{"compound": "Ca₃Rh(CN)₃", "space_group": "No. 176", "system": "free carriers (electrons)", "method": "HSE06 + spin-orbit coupling", "Seebeck coefficient α for a doping density of 1e+18/cm³ at 900 K [μV/K]": -605, "Seebeck coefficient α for a doping density of 1e+19/cm³ at 900 K [μV/K]": -414, "Seebeck coefficient α for a doping density of 1e+20/cm³ at 900 K [μV/K]": -223, "Seebeck coefficient α for a doping density of 1e+21/cm³ at 900 K [μV/K]": -76}
{"compound": "Zr₁₀Ge₆C", "space_group": "No. 162", "method": "r²SCAN", "electrical resistivity along the a axis at 300 K [μΩ-cm]": 130, "c-axis resistivity at 300 K [μΩ-cm]": 41}